Formula; Symmetry; Functional; Result
NiHf2S4; C2/m; DFT-r2SCAN; formation energy per atom -1.46 eV/atom
Mo₄Sc₃LuC₈; #164; DFT-r2SCAN; cell volume per atom 11.3 A^3/atom
Na4CaBi2; R-3m; an independent-particle absorption spectrum (r2SCAN, shifted to HSE06+D3's gap); calculated absorption onset relative to the band gap 0.27 eV
Al₄FeLiO₈; #216; r2SCAN+U; "D_calc 3.85 g/cm³; energy above the convex hull of competing phases 36 meV atom⁻¹"
AlHS; #160; HSE06+D3; "highest Γ-point phonon frequency without LO–TO splitting (HSE06) 1999 1/cm; strongest IR line intensity normalized to the sum of all IR intensities, calculated with HSE06 45 %; integrated molar absorption coefficient of the strongest IR line at the HSE06 level 818 km/mol per formula unit; volume-normalised total infrared band strength at the HSE06 level 33.86 km/mol per Å³"
Sc₂C₃N₆; #167; r2SCAN, of the electrons alone, at long wavelengths; "birefringence 0.712; refr. index 2.079"
SnGeTe₂; #160; HSE06+D3; formation energy per atom -0.18 eV/atom
SnIr₂LiSi₂; #194; DFT-r2SCAN; "modulus of rigidity (G) 73 GPa; Young modulus 190 GPa"